First-principles data

Task: estimate the hybrid DFT (HSE06) result for a C_Al-Zn_Al pair in alpha-aluminium oxide (most favourable atomic arrangement for each defect charge) (remark: not checked against measurements).
Answer: relaxation volume (charge +1, Fermi level at the valence band top) 7.6 Å³ and relaxation volume (charge +1, Fermi level at the conduction band bottom) 15.8 Å³

Q: What does DD-r2SCAN give for a Be_C-Be_C pair in carbon (Fd-3m, #227) (most favourable atomic arrangement for each defect charge)?
A: The relaxation volume (charge -1, Fermi level at the valence band top) is 6.9 Å³, the relaxation volume (charge -1, Fermi level at the conduction band bottom) is 6.0 Å³, the slope of the formation energy with tensile biaxial strain in the (001) plane (charge -1, Fermi level at the valence band top, minimum over orientations) is -388 meV/%, the slope of the formation energy with tensile biaxial strain in the (001) plane (charge -1, Fermi level at the valence band top, maximum over orientations) is -346 meV/%, the slope of the formation energy with tensile strain under uniaxial stress along [110] (charge -1, Fermi level at the valence band top, minimum over orientations) is -309 meV/% and the slope of the formation energy with tensile strain under uniaxial stress along [110] (charge -1, Fermi level at the valence band top, maximum over orientations) is -75 meV/%.

Task: estimate the DFT (r2SCAN) result for a C_i-V_Y pair in Al3Y (P63/mmc, #194) (remark: probably only metastable against splitting into two defects; another form has nearly the same energy).
Answer: relaxation volume (288-site supercell) -3.5 Å³, distance from the defect atom to the nearest Al atom 1.95 Å, distance from the C defect atom to the center of the vacant site 2.33 Å and Bader charge of the C defect atom -2.62 e

Q: What does hybrid DFT (HSE06) give for the Mo_i defect in ZB gallium(III) arsenide (most favourable atomic arrangement for each defect charge)?
A: The relaxation volume (charge +2, Fermi level at the valence band top) is 12.5 Å³, the relaxation volume (charge +2, Fermi level at the conduction band bottom) is 50.0 Å³, the slope of the formation energy with tensile biaxial strain in the (001) plane (charge +2, Fermi level at the valence band top) is -65 meV/%, the slope of the formation energy with tensile strain under uniaxial stress along [110] (charge +2, Fermi level at the valence band top, minimum over orientations) is -36 meV/% and the slope of the formation energy with tensile strain under uniaxial stress along [110] (charge +2, Fermi level at the valence band top, maximum over orientations) is -27 meV/%.

Task: estimate the DD-r2SCAN result for a Pt_Si-Na_i pair in elemental silicon-I (most favourable atomic arrangement for each defect charge) (remark: the spin is unsure).
Answer: relaxation volume (charge +1, Fermi level at the valence band top) 12.8 Å³, relaxation volume (charge +1, Fermi level at the conduction band bottom) 10.1 Å³, slope of the formation energy with tensile biaxial strain in the (001) plane (charge +1, Fermi level at the valence band top, minimum over orientations) -176 meV/%, slope of the formation energy with tensile biaxial strain in the (001) plane (charge +1, Fermi level at the valence band top, maximum over orientations) 30 meV/%, slope of the formation energy with tensile strain under uniaxial stress along [110] (charge +1, Fermi level at the valence band top, minimum over orientations) -118 meV/% and slope of the formation energy with tensile strain under uniaxial stress along [110] (charge +1, Fermi level at the valence band top, maximum over orientations) 14 meV/%

Task: estimate the DD-r2SCAN result for Ag on Zn's site next to Li on Zn's site in wurtzite ZnO (P63mc) (in its lowest form at each charge) (remark: not checked against measurements).
Answer: relaxation volume (charge 0) 3.9 Å³, slope of the formation energy with tensile biaxial strain in the (001) plane (charge 0) -82 meV/%, slope of the formation energy with tensile strain under uniaxial stress along [100] (charge 0, minimum over orientations) -52 meV/% and slope of the formation energy with tensile strain under uniaxial stress along [100] (charge 0, maximum over orientations) -8 meV/%

Task: estimate the DFT (r2SCAN) result for the Ir_Ga defect in cubic gallium(III) phosphide (most favourable atomic arrangement for each defect charge) (remark: the spin is unsure; not checked against measurements).
Answer: relaxation volume (charge -1, Fermi level at the valence band top) -3.1 Å³, relaxation volume (charge -1, Fermi level at the conduction band bottom) 0.0 Å³, slope of the formation energy with tensile biaxial strain in the (001) plane (charge -1, Fermi level at the valence band top) 19 meV/% and slope of the formation energy with tensile strain under uniaxial stress along [110] (charge -1, Fermi level at the valence band top) 9 meV/%

Task: estimate the DFT (r2SCAN) result for the Ni_Ta defect in B1 tantalum monocarbide (remark: not checked against measurements).
Answer: relaxation volume -0.2 Å³, slope of the formation energy with tensile biaxial strain in the (001) plane 5 meV/% and slope of the formation energy with tensile strain under uniaxial stress along [100] 2 meV/%

Task: estimate the hybrid DFT (HSE06) result for a Ge_La-O_i pair in A-lanthanum(III) oxide (most favourable atomic arrangement for each defect charge) (remark: the pair may not be bound; not checked against measurements).
Answer: relaxation volume (charge +1, Fermi level at the valence band top) 0.7 Å³, relaxation volume (charge +1, Fermi level at the conduction band bottom) 1.5 Å³, slope of the formation energy with tensile biaxial strain in the (001) plane (charge +1, Fermi level at the valence band top) 196 meV/%, slope of the formation energy with tensile strain under uniaxial stress along [100] (charge +1, Fermi level at the valence band top, minimum over orientations) -48 meV/% and slope of the formation energy with tensile strain under uniaxial stress along [100] (charge +1, Fermi level at the valence band top, maximum over orientations) 75 meV/%

Q: What does DFT (r2SCAN) give for N diffusing interstitially in Al3Ni2 (P-3m1, #164) (at the highest-energy saddle point for 3D diffusion, N coordinated by 2 Ni and 4 Al) (remark: rough, from a coarse k-mesh)?
A: The relaxation volume is 11.4 Å³.

Q: What does hybrid DFT (HSE06) give for an Ag_Zn-V_Zn pair in zinc-blende ZnS (F-43m, #216) (most favourable atomic arrangement for each defect charge) (remark: the pair may not be bound; an unsure charge correction; not checked against measurements)?
A: The relaxation volume (charge -3, Fermi level at the valence band top) is 2.0 Å³ and the relaxation volume (charge -3, Fermi level at the conduction band bottom) is -28.3 Å³.

Q: What does DD-r2SCAN give for Hf on Al's site next to Zr on Al's site in wurtzite AlN (P63mc) (in its lowest form at each charge) (remark: not checked against measurements)?
A: The relaxation volume (charge +1, Fermi level at the valence band top) is 17.9 Å³, the relaxation volume (charge +1, Fermi level at the conduction band bottom) is 24.9 Å³, the slope of the formation energy with tensile biaxial strain in the (001) plane (charge +1, Fermi level at the valence band top) is -322 meV/%, the slope of the formation energy with tensile strain under uniaxial stress along [100] (charge +1, Fermi level at the valence band top, minimum over orientations) is -131 meV/% and the slope of the formation energy with tensile strain under uniaxial stress along [100] (charge +1, Fermi level at the valence band top, maximum over orientations) is -89 meV/%.

Q: What does DD-r2SCAN give for a Nb_Hf-Sn_Hf pair in monoclinic hafnium dioxide (most favourable atomic arrangement for each defect charge) (remark: not checked against measurements)?
A: The relaxation volume (charge -2, Fermi level at the valence band top) is 14.8 Å³ and the relaxation volume (charge -2, Fermi level at the conduction band bottom) is 12.3 Å³.

Q: What does hybrid DFT (HSE06) give for a N_C-V_Si pair in 3C-carborundum (most favourable atomic arrangement for each defect charge) (remark: the spin is unsure; not checked against measurements)?
A: The relaxation volume (charge +1, Fermi level at the valence band top) is 0.7 Å³, the relaxation volume (charge +1, Fermi level at the conduction band bottom) is 0.3 Å³, the slope of the formation energy with tensile biaxial strain in the (001) plane (charge +1, Fermi level at the valence band top, minimum over orientations) is -18 meV/%, the slope of the formation energy with tensile biaxial strain in the (001) plane (charge +1, Fermi level at the valence band top, maximum over orientations) is -6 meV/%, the slope of the formation energy with tensile strain under uniaxial stress along [110] (charge +1, Fermi level at the valence band top, minimum over orientations) is -47 meV/% and the slope of the formation energy with tensile strain under uniaxial stress along [110] (charge +1, Fermi level at the valence band top, maximum over orientations) is 28 meV/%.

Q: What does DFT (r2SCAN) give for the Cl_i defect in titanium monoaluminide (P4/mmm, #123) (preferred site, Cl with 1 Al and 4 Ti as neighbors, host Al displaced from regular lattice positions) (remark: run without spin, though r2SCAN would give the crystal moments; rough, from a coarse k-mesh)?
A: The relaxation volume is 22.5 Å³.

Q: What does DFT (r2SCAN) give for Be on Ga's site next to a vacancy of As in CuAu-I ordered InGaAs2 (P-4m2) (an ordered alloy, in its lowest form at each charge) (remark: not checked against measurements)?
A: The relaxation volume (charge 0) is -22.0 Å³, the slope of the formation energy with tensile biaxial strain in the (001) plane (charge 0) is 121 meV/%, the slope of the formation energy with tensile strain under uniaxial stress along [100] of the tetragonal cell (charge 0, minimum over orientations) is -17 meV/% and the slope of the formation energy with tensile strain under uniaxial stress along [100] of the tetragonal cell (charge 0, maximum over orientations) is 136 meV/%.

Q: What does DFT (r2SCAN) give for the Y_In defect in ZB indium(III) phosphide (most favourable atomic arrangement for each defect charge)?
A: The relaxation volume (charge 0) is 11.2 Å³, the slope of the formation energy with tensile biaxial strain in the (001) plane (charge 0) is -43 meV/% and the slope of the formation energy with tensile strain under uniaxial stress along [110] (charge 0) is -21 meV/%.

Task: estimate the RPBE result for Ag on Zr's site next to a vacancy of Zr in rock-salt ZrN (Fm-3m) (in the lowest form on its migration path) (remark: a rival form or path lies close; not checked against measurements).
Answer: relaxation volume -0.5 Å³

Task: estimate the DFT (r2SCAN) result for I diffusing interstitially in palladium (Fm-3m, #225) (highest saddle point for 3D diffusion, I coordinated by 8 Pd, host Pd displaced from lattice sites) (remark: run without spin, though r2SCAN would give the crystal moments; rough, from a coarse k-mesh).
Answer: relaxation volume 38.4 Å³

Task: estimate the r2SCAN (VASP) result for Mg on Au's site at the coherent twin boundary on (111) in Au (Fm-3m).
Answer: relaxation volume (far from the fault) -0.8 Å³

Q: What does DFT (r2SCAN) give for a N_O-Sn_Si pair in α-quartz silicon dioxide (P3221, #154) (most favourable atomic arrangement for each defect charge) (remark: not checked against measurements)?
A: The relaxation volume (charge -1, Fermi level at the valence band top) is 18.9 Å³, the relaxation volume (charge -1, Fermi level at the conduction band bottom) is 4.0 Å³, the slope of the formation energy with tensile biaxial strain in the (001) plane (charge -1, Fermi level at the valence band top) is -91 meV/%, the slope of the formation energy with tensile strain under uniaxial stress along [100] (charge -1, Fermi level at the valence band top, minimum over orientations) is -68 meV/% and the slope of the formation energy with tensile strain under uniaxial stress along [100] (charge -1, Fermi level at the valence band top, maximum over orientations) is 3 meV/%.

Task: estimate the hybrid DFT (HSE06) result for C on O's site next to Sr on Hf's site in HfZrO4 (Pc) (an ordered alloy, in its lowest form at each charge) (remark: not checked against measurements).
Answer: relaxation volume (charge 0) 18.0 Å³, slope of the formation energy with tensile biaxial strain in the (001) plane (charge 0) -381 meV/% and slope of the formation energy with tensile strain under uniaxial stress along [100] (charge 0) -33 meV/%

Q: What does DD-r2SCAN give for a Cd_Ga-F_i pair in α-gallium(III) nitride (most favourable atomic arrangement for each defect charge) (remark: not checked against measurements)?
A: The relaxation volume (charge -1, Fermi level at the valence band top) is 16.2 Å³, the relaxation volume (charge -1, Fermi level at the conduction band bottom) is 10.2 Å³, the slope of the formation energy with tensile biaxial strain in the (001) plane (charge -1, Fermi level at the valence band top) is -298 meV/%, the slope of the formation energy with tensile strain under uniaxial stress along [100] (charge -1, Fermi level at the valence band top, minimum over orientations) is -110 meV/% and the slope of the formation energy with tensile strain under uniaxial stress along [100] (charge -1, Fermi level at the valence band top, maximum over orientations) is -92 meV/%.

Q: What does DFT (r2SCAN) give for Cl at a vacancy of Os near Os on Al's site in AlOs (Pm-3m, #221)?
A: The relaxation volume (216-site supercell) is 9.1 Å³, the distance from the defect atom to the nearest Al atom is 2.27 Å and the Bader charge of the Cl defect atom is -0.87 e.